| Crystal | Case | Theory | Remark | Al 2p3/2 CLS relative to the substrate component [eV] |
|---|---|---|---|---|
| amorphous Al2O3 surface with OH at an areal density of 7.2 nm⁻² | surface Al atom (bonded to 4 O, and to O of the adsorbate; 2.4 Å below the adsorbate-free surface's top heavy atom) beside reacted atomic O (turned into HO2 (with OH from the slab, on Al)), coverage 0.90 per nm² | PBEsol ΔSCF on r2SCAN+rVV10 geometries | one small patch, and a learned potential made the glass; the surface is metastable, as it has a lower form; other products may be lower | 0.64 |